{"formula": "5-layer stack of InSe in AbbA BccB CaaC BccB AbbA stacking", "case": "stacking written from the bottom layer up, anion sites capitalized", "xc": "r2SCAN+rVV10", "remark": "not checked against measurements", "mean electrostatic potential at layer 5's atoms minus layer 4's (from the bottom) [mV]": -13.0, "electron transfer upward from layer 4 to layer 5 [×10¹² cm⁻²]": -0.19}